Simulation summary

Within RPBE//r²SCAN+rVV10, the etch step (*Ge)(*GeH)(*Si)SiH → the surface without it + SiH2(g) (SiH2 leaving, with its neighbour's H) on (2×1)-reconstructed Si0.5Ge0.5(100) surface with each dimer atom terminated by one hydrogen atom (at the Si that starts bonded to H at 1.49, Si at 2.36, Ge at 2.40 and Ge at 2.45 Å, whose 2.40 Å bond breaks, whose 2.36 Å bond breaks, whose 2.45 Å bond breaks, 1.22 nm² cell) (remark: r2SCAN+rVV10 missed its lab check on barriers; for the first to leave a perfect terrace; one random arrangement of the alloy; the products lie above the transition state; the saddle covers only part of the step) is found to have a forward barrier height ΔE‡ of 1.17 eV.